Simulation summary

single silicon atom on the TiN(111) surface capped by a full NH monolayer at the lattice sites of the next nitrogen layer by transition-state theory on rev-vdW-DF2 with r²SCAN+rVV10's prefactor (remark: the same calculation in r2SCAN+rVV10 missed its lab check on barriers; an idealized termination) -> k_hop per path along the easiest direction (T = 25 °C) 1.2 s⁻¹, k_hop per path along the easiest direction (T = 100 °C) 450 s⁻¹, k_hop per path along the easiest direction (T = 250 °C) 390000 s⁻¹, k_hop per path along the easiest direction (T = 400 °C) 1.7e+07 s⁻¹